Computed values

Compound; Space group; Theory; Remark; Density of electronic states g(E) within roughly 0.2 eV on either side of the Fermi level [states/eV per atom]; Mean Fermi velocity ⟨vF⟩ [10⁵ m/s]; Polycrystalline shear modulus in the Voigt-Reuss-Hill approximation [GPa]; Aggregate Young's modulus Y (VRH) [GPa]; c11 [GPa]; c12 [GPa]; measured
Mn; Fm-3m; PBE; doubtful; 1.488; 3.996; 134.1; 347.6; 400.5; 227.0; "Mn (α, I-43m): shear modulus 79.5 GPa; Mn (α, complex cubic, I-43m): Young's modulus 200 GPa"